DFT results

optB86b-vdW run on FeCaSrBaO5 [Imm2] finished: DOS within ~0.2 eV of E_F = 0.423 states/eV per atom, spin polarization ratio near the Fermi energy = -88.95 %, largest local magnetic moment (spin contribution) = 2.308 Bohr magnetons
WC run on infinite-layer CuCaO2, -0.75% uniaxial strain along [110] finished: DOS within ~0.2 eV of E_F = 0.175 states/eV per atom, mean Fermi speed = 6.707 10⁵ m/s
vdW-DF3-opt1 run on A15 SnTa3, -3.6% biaxial strain in the (001) plane, other dimensions held finished: DOS within ~0.2 eV of E_F = 1.093 states/eV per atom, elastic strain energy = 70.86 meV atom⁻¹, mean biaxial stress (tension positive) = -19.12 GPa
HSEsol run on ZrPt2Ag [I4/mmm] finished: DOS within ~0.2 eV of E_F = 0.294 states/eV per atom, mean Fermi speed = 6.937 10⁵ m/s
r2SCAN+rVV10+SOC run on zirconium zinc indium nitride (Zr4ZnInN2) [P-6m2], on the lattice of Ti4ZnInN2 finished: DOS within ~0.2 eV of E_F = 0.355 states/eV per atom
r2SCAN+SOC run on YZrZnCd [I4/mmm] finished: DOS within ~0.2 eV of E_F = 0.837 states/eV per atom
revTPSS run on Au2Tl2Se3S [Amm2], +2.4% uniaxial strain along [010] finished: DOS within ~0.2 eV of E_F = 0.059 states/eV per atom
HSE03 run on La2Ag2SiZn [P3m1], on the lattice of La2Ag2SiSn finished: DOS within ~0.2 eV of E_F = 0.833 states/eV per atom
optB86b-vdW run on TaPt [Cmcm], -1.5% biaxial strain in the (010) plane finished: DOS within ~0.2 eV of E_F = 0.877 states/eV per atom, mean Fermi speed = 3.670 10⁵ m/s
LDA run on PdNiGe [P4/nmm], +1% uniaxial strain along [001] finished: DOS within ~0.2 eV of E_F = 0.164 states/eV per atom, elastic strain energy = 0.918 meV atom⁻¹, applied uniaxial stress (σ > 0 for tension) = 2.230 GPa
SCAN run on tantalum zirconium molybdenum phosphide (Ta2ZrMoP4) [Pmm2] finished: DOS within ~0.2 eV of E_F = 0.242 states/eV per atom
LDA (VWN) run on intermetallic VAu4 [I4/mmm], +3% biaxial strain in the (001) plane finished: DOS within ~0.2 eV of E_F = 0.670 states/eV per atom
HSE12s+SOC run on hafnium zirconium tin telluride (HfZrSnTe6) [P3m1] finished: DOS within ~0.2 eV of E_F = 0.151 states/eV per atom
LDA run on TiRhSn [P63/mmc] finished: DOS within ~0.2 eV of E_F = 0.715 states/eV per atom
optB88-vdW run on Ba2MnZn2P2O2 [I4/mmm], on the lattice of Ba2MnZn2As2O2 finished: DOS within ~0.2 eV of E_F = 0.340 states/eV per atom, spin polarization ratio near the Fermi energy = -73.87 %, largest local magnetic moment (spin contribution) = 4.127 Bohr magnetons
optPBE-vdW run on cobalt molybdenum nitride (CoMoN2) [P63/mmc], on the lattice of CdMoN2 finished: DOS within ~0.2 eV of E_F = 0.675 states/eV per atom, spin polarization ratio near the Fermi energy = -77.38 %, largest local magnetic moment (spin contribution) = 2.349 Bohr magnetons